Within HSE06 ΔSCF, a Si atom (bonded to 3 C at 1.90 to 1.95 Å and 1 Si at 2.51 Å; 1.9 Å from the defect's centre; 3.2 Å into the 4H-SiC from the interface at the Si face (0001) of 4H-SiC) at a C vacancy (charge -2; 1.3 Å into the 4H-SiC from the interface at the Si face (0001) of 4H-SiC) in a stack of SiO₂/4H-SiC stack with (0001) and (000-1) interfaces (remark: atoms' shifts narrowly missed their lab check; one small model of the interface; the frozen core made Si's shifts 12% too large in test molecules) is found to have a ΔEB(Si 2p) relative to the mean EB inside the 4H-SiC without the defect of -1.88 eV.